r2SCAN+rVV10 gives GeH4 adsorbed on OH-terminated amorphous SiO2 (4.1 OH nm⁻²) (1.45 nm² cell) (remark: one patch of a glass that a learned potential made; the reference surface relaxed to a lower form; the slab has a lower form) a change in surface dipole moment per simulation cell upon adsorption (positive when its positive end faces outward) of -0.05 e Å, a zero-point energy (ZPE) contribution to the adsorption energy of 0.04 eV and an adsorption entropy from harmonic vibrational frequencies at 250 °C and 1 bar of -116 J/(mol K). r2SCAN+rVV10 predicts that H2 adsorbed on amorphous Si3N4 with 4.3 NH2 and 4.3 NH per nm², carrying the product of Ru(chd)(CO)3 → Ru(chd)(CO)2* + CO (1.16 nm² cell) (remark: one patch of a glass that a learned potential made; the slab has a lower form) has a change in surface dipole moment per simulation cell upon adsorption (positive when its positive end faces outward) of 0.43 e Å, a zero-point energy (ZPE) contribution to the adsorption energy of 0.07 eV and an adsorption entropy from harmonic vibrational frequencies at 250 °C and 1 bar of -79 J/(mol K). r2SCAN+rVV10 predicts that tetrakis(ethylmethylamido)hafnium adsorbed on OH-terminated amorphous HfO2 (6.7 OH nm⁻²) (1.19 nm² cell) (remark: a lower, reacted state exists; crowded by its periodic images; includes a rearrangement of the surface; one patch of a glass that a learned potential made) has a change in surface dipole moment per simulation cell upon adsorption (positive when its positive end faces outward) of 0.15 e Å and a zero-point energy (ZPE) contribution to the adsorption energy of 0.15 eV. r2SCAN+rVV10 predicts that dichlorobis(cyclopentadienyl)hafnium adsorbed on bare Ru(0001) surface (1.01 nm² cell) has a change in surface dipole moment per simulation cell upon adsorption (positive when its positive end faces outward) of 0.95 e Å, a change in work function upon adsorption of -1.75 eV, a zero-point energy (ZPE) contribution to the adsorption energy of -0.05 eV and an adsorption entropy from harmonic vibrational frequencies at 250 °C and 1 bar of -199 J/(mol K).